Formula & System & Theory & Remark & Result \\
\hline
amorphous SiO2 with 4.1 OH per nm² & etch step (*O)2Si(OH)2 + HF(g) → (*O)2SiF(OH) + H2O(g) (HF replacing OH), at a site where one Si atom starts bonded to O at 1.60, O at 1.63, O at 1.64, O at 1.64 Å, 1.45 nm² cell & rev-vdW-DF2//r2SCAN+rVV10 & not checked against measurements; one patch of a glass that a learned potential made; one site of one small amorphous model; the surface is metastable, as it has a lower form & pre-reaction adsorption energy, negative for a bound state -0.56 eV; ΔE_r from isolated reactants to desorbed products -0.19 eV; reaction energy from the separated reactants to the separated products, at the best site found -0.27 eV; final-state energy before desorption, relative to the separated reactants -0.23 eV; E_des of the gaseous product 0.04 eV \\
Si(100)-(2×1), with one OH and one H on each dimer, and every OH on the same side of the row & etch step (*Si)2(*SiH)Si(OH) + HF(g) → (*Si)(*SiH)SiF(OH) + *SiH (HF breaking the Si-Si back bond), 1.18 nm² cell & ωB97M-V//r2SCAN+rVV10 with a CCSD(T) cluster correction & not checked against measurements & pre-reaction adsorption energy, negative for a bound state -0.63 eV; reaction energy from the separated reactants to the product -0.82 eV \\